Computed values

compound & space group & theory & remark & result \\
\hline
SrPd3O4 & Pm-3n & HSE06 + spin-orbit coupling & - & Seebeck coefficient S (undoped, DOS scattering, 300 K) -359 μV/K; Seebeck coefficient S (undoped, DOS scattering, 600 K) -247 μV/K; Seebeck coefficient S (undoped, DOS scattering, 900 K) -190 μV/K \\
Tl3SbS4 & No. 2 & HSE06 + spin-orbit coupling & - & Seebeck coefficient S (undoped, DOS scattering, 900 K) -914 μV/K \\
titanium aluminum carbide 312 MAX phase & - & r2SCAN + spin-orbit coupling & The undoped crystal's own electrons and holes change the coefficient by 10 μV/K or more up to 10²¹ per cm³ at 300 K, up to 10²¹ at 600 K and up to 10²¹ at 900 K, and the second set's often at heavier doping and lower temperature too. Those values hang on the overlap, and on giving electrons and holes the same relaxation time. r2SCAN can close a real gap. HSE06 gives these bands no gap & Seebeck coefficient S (undoped, DOS scattering, 300 K) 9 μV/K \\
Sr5As4 & Cmce & r2SCAN + spin-orbit coupling & The undoped crystal's own electrons and holes change the coefficient by 10 μV/K or more up to 10¹⁸ per cm³ at 600 K and up to 10¹⁹ at 900 K, and the second set's often at heavier doping and lower temperature too. Those values hang on the gap, and on giving electrons and holes the same relaxation time. r2SCAN usually makes a gap too narrow. HSE06 gives these bands a gap of 1.03 eV & Seebeck coefficient S (undoped, DOS scattering, 300 K) 706 μV/K \\